formula, space group, case, functional, remark, top zone-centre optical mode [1/cm]
ZrSe5, Cmcm, -2.4% uniaxial strain along [001], PET-OMAD-S+D3(BJ) (machine-learned potential), without LO-TO splitting, 300
Ca2Rh3As, R-3m, +1% biaxial strain in the (0001) plane, DFT (PBEsol), without LO-TO splitting, 268
B2PN, I-42d, -, r2SCAN meta-GGA, without LO-TO splitting, 930
Cs3F2Cl, P-3m1, -, DFT (PBEsol), without LO-TO splitting, 202
HfSeH2, Pmn21, -, DFT (PBEsol), without LO-TO splitting, 1409
Al8NiNb2, P4/mmm, -, DFT (PBEsol), without LO-TO splitting, 371
Zr2HfSiC4, P3m1, -1.5% biaxial strain in the (11-20) plane, DFT (PBEsol), without LO-TO splitting, 766
Bi2Pt2Pd, R-3m, +2% biaxial strain in the (0001) plane, HSE06 hybrid DFT, without LO-TO splitting, 168